DFT results

Compound; Space group; Case; Theory; Computed smallest direct gap [eV]; expt.
ZnTe; F-43m; -; r2SCAN meta-GGA; 1.798; band gap = 2.26 eV (cubic, 300 K)
CsK2CdF5; Immm; (100) surface, 8.7 Å film; DFT (PBEsol); 4.258; -
Cs4RbCuSb2; R-3m; -; HSE06 hybrid DFT; 1.570; -
AuGaSe2; P42/m; (101) surface, 13.2 Å slab; HSE06 hybrid DFT; 3.036; -